Calculations on an isolated Sn atom in bulk Cu subjected to +0.8 GPa at 200 °C with our DFT code (LDA) (remark: positive pressure is hydrostatic tension) yield a solute's relaxation volume of 10.2 Å³, an attempt frequency of 3.41 THz, an activation energy of the solute's diffusion of 1.75 eV and a log10 of the solute's D in cm²/s of -20.67.
Calculations on the (001) surface of CaPb2O2Br2 (C2/m) with rev-vdW-DF2 yield an ionization potential of 6.16 eV.
With DFT (r2SCAN), we obtain for the (10-12) face of RhHo2Si3 (P63/mmc, hexagonal) a surface energy of 1.64 J/m².
With our DFT code (PBE-D4), we obtain for Mg2(terephthalate)(terephthalate)(dabco) a binding of CF4 of 19.8 kJ/mol, a binding of CHF3 of 30.1 kJ/mol, a largest sphere that fits of 9.19 Å and a largest sphere that passes of 7.5 Å.
Calculations on zinc-doped GaSb with a dopant concentration of 10^19.35 cm⁻³, annealed at 450 °C after growth at 625 °C, an anion share of 0.5 and a hydrogen partial pressure of 10^−2 bar with VASP (PBEsol) (remark: in holes, at the solubility limit) yield a log10 of the doping limit per cm³ of 20.64.
With hybrid DFT (HSE06), we obtain for CsInTi2O6 (P-1) a computed band gap of 4.84 eV.
With PET-MAD, on a structure that it relaxed and DFT didn't, we obtain for the (110) face of CuAl2-type iron distannide an adsorption energy of C by a learned potential, which relaxed the structure of 1.68 eV, an adsorption energy of O by a learned potential, which relaxed the structure of -0.35 eV and an adsorption energy of C less that of O by a learned potential, which relaxed the structure of 2.03 eV.
With VASP (PBEsol), we obtain for CdTe grown at 400 °C and anion share 0.3 with Li and Cl doping concentrations of 10^16.9 and 10^17 cm⁻³ a log10 of the holes per cm³ of 14.43, an acceptor level of 0.0498 eV, a log10 of the compensating charge per cm³ of 17.18 and a supersaturation of 0.245 eV.
Calculations on Zn3CaC2O8 (P21/m, monoclinic) with DFT (r2SCAN) yield an energy of formation of -1.70 eV per atom.
Calculations on 20 µm of 3C-BN, doped to 2e15 cm⁻³ with VASP (mBJ) yield a breakdown voltage of 7550 V, a field at which electrons ionise 10⁴ times per cm of 7.57 MV/cm and a holes' ionisation threshold of 7.50 eV.
Calculations on NiPrH3 (Cmcm, orthorhombic) (compare: mixture) with RPBE (remark: 4f moments left out) yield a largest moment on an atom in RPBE of 0.53 μB.
Calculations on ⅔ Cl + ⅓ F on Si(111) with VASP (PBE) yield a grafting energy of -0.672 eV per site, an ionisation potential of 5.97 eV and an electron affinity of 5.39 eV.
With hybrid DFT (HSE06), we obtain for Bi2O2Te (I4/mmm) a computed least direct gap of 1.72 eV.
Calculations on Rh(100) exposed to Pd at a flux of 0.1 ML/s at 440 K with PBE hop and exchange barriers with kinetic Monte Carlo yield an atoms swapped into the seed of 0.0 %.
With DFT (r2SCAN), we obtain for Li2HfO3 (C2/c) a bulk modulus of 114 GPa.
Calculations on Ca in a 10 nm thick Ga17In19N36 layer with HSE06 with charge correction, with the valence edge from PBE+U shifted to HSE06 yield a level above the valence edge of 0.5189 eV.
Calculations on Sn17GeSe36 (P-3m1, trigonal) with r²SCAN+rVV10 yield a density of 5.80 g/cm³, an energy above competing phases of 10 meV/atom and a cohesive energy of 3.39 eV/atom.
With r²SCAN+rVV10, we obtain for Li3TeO4H (P21/m, monoclinic) a computed band gap of 4.09 eV.
With DFT (r2SCAN), we obtain for the (105) face of OsThSi3 (I4mm, tetragonal) a surface energy of 1.74 J/m².
With a learned potential, on a structure that the potential relaxed and DFT didn't, we obtain for Be2Ni3Si (Cmcm, orthorhombic) a volume by a learned potential, on a structure that it relaxed and DFT didn't of 9.50 Å³ per atom, a formation energy by a learned potential, on a structure that it relaxed and DFT didn't of -0.495 eV per atom and an energy above rivals by a learned potential, on a structure that it relaxed and DFT didn't of 5 meV per atom.
Calculations on calcium-doped CuScO2 with a dopant concentration of 10^20.05 cm⁻³, annealed at 875 °C after growth at 1100 °C, an anion share of 0.68, a copper share of 1 and a hydrogen partial pressure of 10^0 bar with HSE06 defect energies in mass-action equilibrium (remark: hydrogen from H2 or its compound with the anion, whichever gives it the lower chemical potential) yield a log10 of the holes per cm³ of 19.19.
Calculations on the (111) face of OsBaO5 (P4, tetragonal) with r²SCAN+rVV10 (remark: perhaps lowered by a distortion) yield a surface energy of 0.32 J/m².
With DFT (r2SCAN), we obtain for GaNiSi (F-43m, cubic) a bulk modulus of 150 GPa.
With HSE (32% exact exchange), we obtain for Al39Ga9N48 doped with sulfur and strained to −1% an energy over the unstrained binaries of 21 meV per cation.